First-principles data

Compound; Space group; Functional; Result
Co2PtRh12; I4/m; DFT (r2SCAN); "ρ_calc 12.64 g/cm³; avg. NN distance r_NN 2.631 Å; lattice parameter a 5.978 Å; c-axis lattice parameter 11.38 Å; mean interatomic distance between platinum and its 12 nearest neighbouring atoms 2.703 Å; mean interatomic distance between cobalt and its 12 nearest neighbouring atoms 2.659 Å"
TiPtS3O; Cm; DFT (r2SCAN); "ρ_calc 5.356 g/cm³; avg. NN distance r_NN 2.125 Å; lattice parameter a 10.75 Å; lattice parameter b 7.857 Å; c-axis lattice parameter 6.556 Å; interaxial angle β in the conventional cell 127.3 °"